First-principles data

| compound | symmetry | system | method | remark | result |
|---|---|---|---|---|---|
| Zr4PtAg | P4/mmm | - | EAM (force field) | without LO-TO splitting | highest-frequency Γ mode without LO–TO splitting 187 1/cm |
| Mg7ZnSi4 | No. 215 | - | r2SCAN | - | lowest zone-centre optic mode frequency (negative when imaginary) 98.81 1/cm |
| Zr6WPt | No. 139 | ε_[110] = -1.6%, uniaxial | HSE06 | - | density of states within about 0.2 eV of the Fermi energy 0.803 states/eV per atom; strain energy 2.766 meV per atom; uniaxial stress (+ tensile, − compressive) -2.818 GPa |
| Ca2CdSi | No. 225 | - | PET-OMAD-S (machine-learned potential) | - | arithmetic mean of the Voigt and Reuss shear moduli 25.89 GPa; Hill Young's modulus EH 64.43 GPa; elastic stiffness coefficient c11 63.56 GPa; elastic stiffness coefficient c12 31.18 GPa; elastic stiffness coefficient c44 35.47 GPa; ν (Hill average) 0.244 |
| Zn3CdO2S2 | No. 5 | (001) in-plane biaxial strain of +1% | r2SCAN | - | strain energy 1.136 meV per atom; average in-plane normal stress (+ tensile, − compressive) 1.113 GPa |
| Cd7S2Se2Te3 | No. 12 | - | HSE06 | - | density of states within about 0.4 eV of the Fermi energy 0.115 states/eV per atom |
| CaSc2Ni3 | P4/mmm | - | PET-OMat-S (machine-learned potential) | - | lowest zone-centre optic mode frequency (negative when imaginary) 77.00 1/cm |
| ZrPd8 | No. 139 | - | LDA | - | density of states within about 0.4 eV of the Fermi energy 0.908 states/eV per atom |
| NaAlSe2 | No. 122 | - | HISS | - | calculated energy gap 4.14 eV |
| KCl2 | No. 139 | - | PBEsol | without LO-TO splitting | highest-frequency Γ mode without LO–TO splitting 373 1/cm |
| KLiSe | P4/nmm | - | PBEsol | - | compression modulus 26 GPa |
| Pb2CdI6 | P-31m | - | HSE06+D3 | - | lowest zone-centre optic mode frequency (negative when imaginary) 16.91 1/cm |